DFT results

adsorbed H atom on PtSi(011) with Si termination, axes b < a < c, the most weakly bound atom of an adsorbed layer of 10.1 H atoms/nm² (8 per cell), with the others left on the surface, most stable site | rev-vdW-DF2 (remark: metastable, as a structure with two adatoms bonded lies lower) | height of H relative to the top atomic plane of the clean surface 0.72 Å | distance between H and the closest Pt atom 1.63 Å | minimum separation between this H and the remaining H adatoms 2.84 Å | net Bader charge of H -0.08 e